tetragonal iron cadmium selenide (FeCd3Se4) (space group P-42m) / DFT (r2SCAN) / bulk modulus B0 54 GPa
tetragonal Sc-Zr-Cd-Zn compound ScZrCdZn (space group P4mm) / DFT (PBEsol) / bulk modulus B0 93 GPa
tetragonal In4PAsSb2 (space group I-42m) / DFT (PBEsol) / bulk modulus B0 50 GPa
MgZnGa (space group P63/mmc) / DFT (PBEsol) / bulk modulus B0 59 GPa
Y2TeS (space group P63/mmc) / DFT (PBEsol) / bulk modulus B0 84 GPa
ScAgCr2O8 (space group I-4m2) / DFT (PBEsol) / bulk modulus B0 112 GPa
cubic perovskite AlYO3 / DFT (PBEsol) / bulk modulus B0 214 GPa [lab value: AlYO3 (Pnma): bulk modulus = 200.4 GPa]
rhombohedral Ca-Rh-Mg compound Ca2Rh3Mg (space group R-3m) / hybrid DFT (HSE06) / bulk modulus B0 96 GPa
WCrN (space group P4/nmm) / MACE-MPA-0 (machine-learned potential) / bulk modulus B0 236 GPa
tetragonal NbSiSb (space group P4/nmm) / DFT (PBEsol) / bulk modulus B0 147 GPa
Li2BaSnO4 (space group I-42m) / SevenNet-l3i5 (machine-learned potential) / bulk modulus B0 67 GPa
monoclinic IrSbP (space group P21/c) / SevenNet-0 (machine-learned potential) / bulk modulus B0 121 GPa